First-principles data

1. In-Ga-Zn oxide (amorphous, 4:1:1 metal atomic ratio), O atom (bonded to 2 In and 1 Ga at 1.82 to 2.16 Å), melt-quench model no. 3, without defects: LAK on r2SCAN geometries (remark: such values missed their lab check; a learned potential made the glass) C_Q (e²qQ/h) of ¹⁷O 5.13 MHz